Compound	Symmetry	System	Theory	Remark	Result
Zr2Ti2Se5Te3	P1	neutral Zr vacancy (next to 4 Se and 2 Te), 36-atom cell	rVV10	-	electronic density of states near the Fermi level (within about 0.4 eV) 0.362 states/eV per atom
Ga3Al5N7As	Cm	neutral Ga vacancy (site 1 of 3), 32-atom cell	mBEEF	-	electronic density of states near the Fermi level (within about 0.4 eV) 0.055 states/eV per atom
Ta3W2Fe	P4/mmm	-	r²SCAN+rVV10	-	electronic density of states near the Fermi level (within about 0.4 eV) 0.655 states/eV per atom; spin polarization near the Fermi level 19.21 %; maximum site-projected spin moment 1.708 Bohr magnetons
Pt₅InBi	P4/mmm, #123	-	DFT-HSE06	-	electronic density of states near the Fermi level (within about 0.4 eV) 0.254 states/eV per atom
Y₂Ni₃ZnGe₄	P4̄m2, #115	-	DFT-PBEsol	-	electronic density of states near the Fermi level (within about 0.4 eV) 0.402 states/eV per atom
L12 CoPt₃	-	Bi replacing Pt (Bi_Pt), 1 in 24	DFT-HSE06	-	electronic density of states near the Fermi level (within about 0.4 eV) 0.468 states/eV per atom; spin polarization near the Fermi level 0.07 %; total magnetization of the cell 25.42 Bohr magnetons; maximum site-projected spin moment 2.499 Bohr magnetons
FeRhNi₆	P6̄m2, #187	-	DFT-PBEsol	-	electronic density of states near the Fermi level (within about 0.4 eV) 1.194 states/eV per atom; spin polarization near the Fermi level -51.81 %; maximum site-projected spin moment 2.941 Bohr magnetons
ScSi₂	C2/c, #15	Lu replacing Sc (Lu_Sc), 1 in 16	DFT-PBEsol	-	electronic density of states near the Fermi level (within about 0.4 eV) 0.395 states/eV per atom
Zr₄NiGa	I422, #97	Mn replacing Ni (Mn_Ni), 1 in 4	v2-sregTM	-	electronic density of states near the Fermi level (within about 0.4 eV) 1.124 states/eV per atom; spin polarization near the Fermi level -2.34 %; total magnetization of the cell 1.658 Bohr magnetons; maximum site-projected spin moment 2.241 Bohr magnetons
Y₃Si₂	P4/mbm, #127	Al replacing Si (Al_Si), 25% Al	DFT-PBEsol	-	electronic density of states near the Fermi level (within about 0.4 eV) 0.878 states/eV per atom
Nb₃Te₅Se	Cm, #8	-	HSE06+D3(BJ)	-	electronic density of states near the Fermi level (within about 0.4 eV) 0.604 states/eV per atom; excess enthalpy over a mechanical mixture of R3m NbSe₂ and R3m NbTe₂ 10.03 meV per atom
FeIr2	P21/m	neutral H interstitial, 24-atom cell	HLE17	-	electronic density of states near the Fermi level (within about 0.4 eV) 0.891 states/eV per atom; spin polarization near the Fermi level 0.41 %; total magnetization of the cell 0.188 Bohr magnetons; maximum site-projected spin moment 3.084 Bohr magnetons
Fe₃GaSi₂	P6/mmm, #191	Co replacing Fe (Co_Fe), 5.56% Co	DFT-PBEsol	-	electronic density of states near the Fermi level (within about 0.4 eV) 0.632 states/eV per atom; spin polarization near the Fermi level -53.59 %; total magnetization of the cell 23.16 Bohr magnetons; maximum site-projected spin moment 1.489 Bohr magnetons
tetragonal YSi₂	-	-	DFT-HSE06	-	electronic density of states near the Fermi level (within about 0.4 eV) 0.354 states/eV per atom
Sr₂LaMn₂O₇	I4mm, #107	neutral missing O atom (V_O) (site 2 of 5), 48-atom cell	WC	-	electronic density of states near the Fermi level (within about 0.4 eV) 0.131 states/eV per atom; spin polarization near the Fermi level 62.65 %; total magnetization of the cell 29.9 Bohr magnetons; maximum site-projected spin moment 3.553 Bohr magnetons
Ca₂LaIn₉	P4/mmm, #123	-	OFR2	-	electronic density of states near the Fermi level (within about 0.4 eV) 0.510 states/eV per atom
TaNbNi	Fmmm, #69	Mn replacing Ni (Mn_Ni), 1 in 12	r²SCAN+SOC	-	electronic density of states near the Fermi level (within about 0.4 eV) 0.920 states/eV per atom
RhPt₂Zn	Cmmm, #65	neutral missing Zn atom (V_Zn), 32-atom cell	DFT-PBEsol	-	electronic density of states near the Fermi level (within about 0.4 eV) 0.778 states/eV per atom
Ti₃MoC₃N	R3m, #160	B replacing C (B_C) (site 1 of 3), 1 in 12	DFT-PBEsol	-	electronic density of states near the Fermi level (within about 0.4 eV) 0.354 states/eV per atom
WAu₅ZnPd	Fmm2, #42	-	DFT-r2SCAN	-	electronic density of states near the Fermi level (within about 0.4 eV) 0.557 states/eV per atom
Sc₃CoPd₂	P4/mmm, #123	Fe replacing Co (Fe_Co), 1 in 4	DFT-PBEsol	-	electronic density of states near the Fermi level (within about 0.4 eV) 0.661 states/eV per atom
La9In3N2	P-3m1	C substituting for N, 1 in 4	DFT-HSE06	-	electronic density of states near the Fermi level (within about 0.4 eV) 0.600 states/eV per atom
MoAl₅	P6₃22, #182	-	rev-vdW-DF2	-	electronic density of states near the Fermi level (within about 0.4 eV) 0.200 states/eV per atom
TiMnS₄	C2/m, #12	-	r²SCAN+rVV10	-	electronic density of states near the Fermi level (within about 0.4 eV) 0.170 states/eV per atom; spin polarization near the Fermi level 36.74 %; maximum site-projected spin moment 3.049 Bohr magnetons
TiRh₅Zn₂	I4/mmm, #139	-	HSE12s	-	electronic density of states near the Fermi level (within about 0.4 eV) 0.385 states/eV per atom
Y5BSe4	I4/m	neutral Y vacancy (next to 2 B and 4 Se), 40-atom cell	DFT-HSE06	-	electronic density of states near the Fermi level (within about 0.4 eV) 0.238 states/eV per atom
Y2TiPt3Al4	P-4m2	neutral Al vacancy (site 3 of 3), 30-atom cell	DFT-HSE06	-	electronic density of states near the Fermi level (within about 0.4 eV) 0.550 states/eV per atom
orthorhombic WP₂	-	Ag replacing W (Ag_W), 25% Ag	DFT-r2SCAN	doubtful: the average over energy may be far from the value at the Fermi level itself, and can even change the other way	electronic density of states near the Fermi level (within about 0.4 eV) 0.257 states/eV per atom
Ta2W3S9Se	R3m	-	DFT-HSE06	-	electronic density of states near the Fermi level (within about 0.4 eV) 0.233 states/eV per atom
InAlNSb	P3m1	-	MS-PBEl	-	electronic density of states near the Fermi level (within about 0.4 eV) 0.200 states/eV per atom
MgTi₂Sn	P4/mmm, #123	Au replacing Mg (Au_Mg), 1 in 8	WC	-	electronic density of states near the Fermi level (within about 0.4 eV) 1.044 states/eV per atom
Cu2PdGeSe4	I-42m	-	r²SCAN+SOC	-	electronic density of states near the Fermi level (within about 0.4 eV) 0.559 states/eV per atom